| Formula | Space group | Functional | Remark | Result |
|---|---|---|---|---|
| Rb<sub>3</sub>Nd<sub>2</sub>AcSe<sub>6</sub> | C2/m | r2SCAN+rVV10 | 4f levels left out | theoretical least direct gap 2.67 eV; theoretical band gap with spin-orbit coupling 2.24 eV; theoretical least direct gap with spin-orbit coupling 2.60 eV |
| TlCeI<sub>4</sub> | C2/m | DFT-HSE06 | - | theoretical least direct gap 2.86 eV |